Task: estimate the r2SCANh result for Sc7V9O24 [P1].
Answer: r²SCANh bandgap Eg 1.78 eV and difference between the direct and fundamental band gaps (r2SCANh) 0.02 eV

Q: What does r2SCANh give for perovskite PrRuO3 (remark: 4f levels left out)?
A: The r²SCANh bandgap Eg is 1.26 eV and the difference between the direct and fundamental band gaps (r2SCANh) is 0.03 eV.